Simulation summary

compound & case & functional & remark & charge transition level (CTL) +2/0 with the β-Ga$_{2}$O$_{3}$ VBM set to zero [eV] \\
\hline
vacant oxygen site near the boundary between amorphous SiO$_{2}$ and the ($\bar{2}$01) face of β-phase Ga$_{2}$O$_{3}$ & 1.0 Å into the β-Ga2O3 from interface 1, at a site bonded to 3 Ga + 1 Si & r²SCAN & one site in one model; not converged with the cell's size; the same calculation in HSE06 missed its lab check & 2.79 \\